ωB97M-V/SMD//B3LYP-D4 with 12 explicit outer waters predicts that the aqueous equilibrium [SiO2(OH)2]²⁻ + C3H4O4 ⇌ [Si(C3H2O4)(OH)4]²⁻ (ligand, in any protonation state: malonate) (remark: not checked against measurements, and ωB97M-V/SMD's mean absolute error on binding constants is 1.8 log units; a species often fell apart among outer waters) has a decadic logarithm of K_eq at 25 °C of 6.2 and a standard reaction Gibbs energy at 25 °C of -35.1 kJ mol⁻¹.

LC-ωPBE-D3(BJ)/SMD//B3LYP-D4 with no outer waters gives complex formation in water (C3H4O4 + [Ge(OH)6]²⁻ → [Ge(C3H2O4)(OH)4]²⁻ + 2 H2O) (ligand, in any protonation state: malonate) (remark: not checked against measurements, and ωB97M-V/SMD's mean absolute error on binding constants is 8.1 log units) a decadic logarithm of K_eq at 25 °C of 21.6.

ωB97M-V/SMD//B3LYP-D4 with no outer waters and a literature proton hydration energy predicts that the reaction [TiOCl2(H2O)3] + Cl⁻ + H⁺ ⇌ [TiCl3(OH)(H2O)2] + H2O in aqueous solution (remark: not checked against measurements, and ωB97M-V/SMD's mean absolute error on binding constants is 8.1 log units; a structure keeps a stray imaginary mode) has a decadic logarithm of K_eq at 25 °C of 1.4 and a standard reaction Gibbs energy at 25 °C of -8.0 kJ mol⁻¹.

LC-ωPBE-D3(BJ)/SMD//B3LYP-D4 with no outer waters predicts that the reaction of [WO3(OH)]⁻ with H2O2 in water to give [WO2(O2)(OH)]⁻ and H2O (ligand, in any protonation state: peroxide) (remark: not checked against measurements, and ωB97M-V/SMD's mean absolute error on binding constants is 8.1 log units) has a decadic logarithm of K_eq at 25 °C of 4.3.

PBE0-D3(BJ)/SMD//B3LYP-D4 with 12 explicit outer waters predicts that the reaction of [B(OH)4]⁻ with HF in water to give [BF(OH)3]⁻ and H2O (remark: not checked against measurements, and ωB97M-V/SMD's mean absolute error on binding constants is 1.8 log units) has a decadic logarithm of K_eq at 25 °C of 4.8.

PBE0-D3(BJ)/SMD//B3LYP-D4 with no outer waters gives the ligand-exchange equilibrium [Zr(C2H4NO2)(OH)3(H2O)] + C2H5NO2 ⇌ [Zr(C2H4NO2)2(OH)2(H2O)] + H2O in water (ligand, in any protonation state: glycinate) (remark: not checked against measurements, and ωB97M-V/SMD's mean absolute error on binding constants is 8.1 log units) a decadic logarithm of K_eq at 25 °C of 2.8.

PBE0-D3(BJ)/SMD//B3LYP-D4 with no outer waters predicts that the aqueous-phase ligand substitution step [SiO2(OH)2]²⁻ + C4H6O5 ⇄ [Si(C4H3O5)(OH)3]²⁻ + H2O (ligand, in any protonation state: L-malate) (remark: not checked against measurements, and ωB97M-V/SMD's mean absolute error on binding constants is 8.1 log units) has a decadic logarithm of K_eq at 25 °C of 25.5.

r²SCAN-D4/SMD//B3LYP-D4 with 12 explicit outer waters predicts that the reaction [Ti(OH)4(H2O)2] + C9H7NO ⇌ [Ti(C9H6NO)(OH)3(H2O)] + 2 H2O in aqueous solution (ligand, in any protonation state: 8-hydroxyquinolinate) (remark: not checked against measurements, and ωB97M-V/SMD's mean absolute error on binding constants is 1.8 log units) has a decadic logarithm of K_eq at 25 °C of 12.4.

DLPNO-CCSD(T)/CBS//B3LYP-D4 plus ωB97M-V/SMD solvation with no outer waters and a literature proton hydration energy predicts that the aqueous equilibrium [TiO(H2O)5]²⁺ + Cl⁻ + H⁺ ⇌ [TiCl(OH)(H2O)4]²⁺ + H2O (remark: not checked against measurements, and ωB97M-V/SMD's mean absolute error on binding constants is 8.1 log units) has a decadic logarithm of K_eq at 25 °C of -7.0.

PBE0-D3(BJ)/SMD//B3LYP-D4 with no outer waters and a literature proton hydration energy gives the reaction [Sb(OH)4]⁻ + Cl⁻ + H⁺ ⇌ [SbCl(OH)3]⁻ + H2O in aqueous solution (remark: not checked against measurements, and ωB97M-V/SMD's mean absolute error on binding constants is 8.1 log units) a decadic logarithm of K_eq at 25 °C of 20.2.

ωB97M-V/C-PCM//B3LYP-D4 with no outer waters predicts that the aqueous equilibrium [Sb(OH)3] + NH3 ⇌ [Sb(NH3)(OH)3] (remark: not checked against measurements, and ωB97M-V/SMD's mean absolute error on binding constants is 8.1 log units) has a decadic logarithm of K_eq at 25 °C of -0.8.

r²SCAN-D4/SMD//B3LYP-D4 with no outer waters and a literature proton hydration energy gives the reaction [MoO2Cl(OH)(H2O)2] + Cl⁻ + H⁺ ⇌ [MoO2Cl2(H2O)2] + H2O in aqueous solution (remark: not checked against measurements, and ωB97M-V/SMD's mean absolute error on binding constants is 8.1 log units) a decadic logarithm of K_eq at 25 °C of 4.4.

LC-ωPBE-D3(BJ)/SMD//B3LYP-D4 with no outer waters predicts that the reaction of [VF5(OH)]⁻ with HF in water to give [VF6]⁻ and H2O (remark: not checked against measurements, and ωB97M-V/SMD's mean absolute error on binding constants is 8.1 log units) has a decadic logarithm of K_eq at 25 °C of 4.7.

ωB97M-V/C-PCM//B3LYP-D4 with no outer waters and a literature proton hydration energy gives the aqueous equilibrium [Zr(OH)4(H2O)2] + Br⁻ + H⁺ ⇌ [ZrBr(OH)3(H2O)2] + H2O (remark: not checked against measurements, and ωB97M-V/SMD's mean absolute error on binding constants is 8.1 log units) a decadic logarithm of K_eq at 25 °C of 2.9.

LC-ωPBE-D3(BJ)/SMD//B3LYP-D4 with no outer waters predicts that the reaction [TaO(OH)3(H2O)2] + C6H5NO2 ⇌ [TaO(C6H4NO2)(OH)2(H2O)] + 2 H2O in aqueous solution (ligand, in any protonation state: picolinate) (remark: not checked against measurements, and ωB97M-V/SMD's mean absolute error on binding constants is 8.1 log units) has a decadic logarithm of K_eq at 25 °C of 8.6.

ωB97M-V/C-PCM//B3LYP-D4 with no outer waters and a literature proton hydration energy gives the reaction [Sb(OH)6]⁻ + Cl⁻ + H⁺ ⇌ [SbCl(OH)5]⁻ + H2O in aqueous solution (remark: not checked against measurements, and ωB97M-V/SMD's mean absolute error on binding constants is 8.1 log units) a decadic logarithm of K_eq at 25 °C of 4.5.

r²SCAN-D4/SMD//B3LYP-D4 with no outer waters gives the reaction [TaO(OH)3(H2O)2] + C2H5NO2 ⇌ [Ta(C2H4NO2)(OH)4] + 2 H2O in aqueous solution (ligand, in any protonation state: acetohydroxamate) (remark: not checked against measurements, and ωB97M-V/SMD's mean absolute error on binding constants is 8.1 log units) a decadic logarithm of K_eq at 25 °C of 9.8.

r²SCAN-D4/SMD//B3LYP-D4 with no outer waters gives the aqueous equilibrium [Sn(OH)4(H2O)2] + H2O2 ⇌ [Sn(HO2)(OH)3(H2O)2] + H2O (ligand, in any protonation state: peroxide) (remark: not checked against measurements, and ωB97M-V/SMD's mean absolute error on binding constants is 8.1 log units) a decadic logarithm of K_eq at 25 °C of -0.2.

PBE0-D3(BJ)/SMD//B3LYP-D4 with 12 explicit outer waters predicts that the aqueous-phase ligand substitution step [SiO2(OH)2]²⁻ + C2H5NO2 ⇄ [SiO(C2H3NO2)(OH)2]²⁻ + H2O (ligand, in any protonation state: acetohydroxamate) (remark: not checked against measurements, and ωB97M-V/SMD's mean absolute error on binding constants is 1.8 log units) has a decadic logarithm of K_eq at 25 °C of -1.1.

DLPNO-CCSD(T)/CBS//B3LYP-D4 plus ωB97M-V/SMD solvation with no outer waters gives the aqueous-phase ligand substitution step [GeF(OH)5]²⁻ + HF ⇄ [GeF2(OH)4]²⁻ + H2O (remark: not checked against measurements, and ωB97M-V/SMD's mean absolute error on binding constants is 8.1 log units) a decadic logarithm of K_eq at 25 °C of 10.4.

PBE0-D3(BJ)/SMD//B3LYP-D4 with 12 explicit outer waters predicts that the reaction [Zr(C3H2O4)(OH)2(H2O)4] + C3H4O4 ⇌ [Zr(C3H2O4)2(H2O)4] + 2 H2O in aqueous solution (ligand, in any protonation state: malonate) (remark: not checked against measurements, and ωB97M-V/SMD's mean absolute error on binding constants is 1.8 log units) has a decadic logarithm of K_eq at 25 °C of 8.0.

ωB97M-V/C-PCM//B3LYP-D4 with no outer waters predicts that the reaction [Zr(OH)4(H2O)2] + C3H7NO2 ⇌ [Zr(C3H6NO2)(OH)3(H2O)] + 2 H2O in aqueous solution (ligand, in any protonation state: L-alaninate) (remark: not checked against measurements, and ωB97M-V/SMD's mean absolute error on binding constants is 8.1 log units) has a decadic logarithm of K_eq at 25 °C of 9.3.

PBE0-D3(BJ)/SMD//B3LYP-D4 with 12 explicit outer waters predicts that the aqueous conversion of Zr(OH)4(H2O)2, CH3O3S⁻ and H⁺ into Zr(CH3O3S)(OH)3(H2O)2 plus H2O (ligand, in any protonation state: methanesulfonate) (remark: not checked against measurements, and ωB97M-V/SMD's mean absolute error on binding constants is 1.8 log units) has a decadic logarithm of K_eq at 25 °C of 3.9.

r²SCAN-D4/SMD//B3LYP-D4 with no outer waters predicts that the aqueous-phase ligand substitution step [Ge(HO2)2(OH)4]²⁻ + H2O2 ⇄ [Ge(HO2)3(OH)3]²⁻ + H2O (ligand, in any protonation state: peroxide) (remark: not checked against measurements, and ωB97M-V/SMD's mean absolute error on binding constants is 8.1 log units) has a decadic logarithm of K_eq at 25 °C of 1.8.